Calculations on RbReCl₆ [R3̄] with r²SCAN+rVV10 yield a density of states at the Fermi level with spin-orbit coupling of 0.32 per eV per atom.
With r²SCAN+U, we obtain for K₃Ce₂EuO₆ [C2/m] an enthalpy of formation of -2.9 eV atom⁻¹.
Calculations on Zn₂Ga₂O₅ [R3m] with DFT (r2SCAN) yield an effective hole mass parallel to the ab plane of 1.6 m_e.
Calculations on YZrFe₄ [F4̄3m] with DFT (r2SCAN) yield an average volume of yttrium atoms by Bader partitioning of 14.3 Å^3, an average volume of zirconium atoms by Bader partitioning of 15.8 Å^3 and an average volume of iron atoms by Bader partitioning of 16.1 Å^3.
Calculations on Ba₂Sr₃InAl₅ [P6̄m2] with DFT (r2SCAN) yield a shortest Al–Al distance of 2.72 Å, a minimum Sr–Al interatomic distance of 3.45 Å, a minimum Ba–Al interatomic distance of 3.48 Å and a minimum Sr–In interatomic distance of 3.48 Å.
With DFT (r2SCAN), we obtain for Cs2PuO2(OH)2 [P-1] an electron mass parallel to the a-axis of 3.1 m_e.
With r²SCAN+rVV10, we obtain for Zn₂P₂S₆ [P1̄] a 24 component of the elastic stiffness tensor in Voigt notation of 1.0 GPa, a 25 component of the elastic stiffness tensor in Voigt notation of 1.7 GPa, a 26 component of the elastic stiffness tensor in Voigt notation of -2.3 GPa, a 34 component of the elastic stiffness tensor in Voigt notation of 1.3 GPa, a 35 component of the elastic stiffness tensor in Voigt notation of 1.9 GPa and a 36 component of the elastic stiffness tensor in Voigt notation of 2.5 GPa.
With DFT (r2SCAN), we obtain for BaAgO2 [Cmcm] a volume-normalized absorption cross section of a small nanosphere in water (400–700 nm) of 23 μm²/μm³ and a volume-normalized absorption cross section of a small nanosphere in water (700–1350 nm) of 1.9 μm²/μm³.
With r²SCAN+rVV10, we obtain for C12H25Cl3CuN4 [R3] a 11 component of the elastic stiffness tensor in Voigt notation of 30.1 GPa, a 12 component of the elastic stiffness tensor in Voigt notation of 13.1 GPa, a 13 component of the elastic stiffness tensor in Voigt notation of 6.4 GPa, a 33 component of the elastic stiffness tensor in Voigt notation of 87.6 GPa, a 44 component of the elastic stiffness tensor in Voigt notation of 5.5 GPa and a 14 component of the elastic stiffness tensor in Voigt notation of -0.5 GPa.
Calculations on YPtSi₃ [I4mm] with DFT (r2SCAN) yield an enthalpy of formation of -0.8 eV atom⁻¹.
Calculations on V₅GeB₂ [I4/mcm] with DFT (r2SCAN) yield a magnitude of e²qQ/h at the B site of 0.454 MHz and a B NQR frequency ν_NQR (highest line) of 0.227 MHz.
Calculations on Fr₂AgPuBr₆ [Fm3̄m] with r²SCAN+rVV10 yield a magnetic moment per atom of 0.5 μB/atom.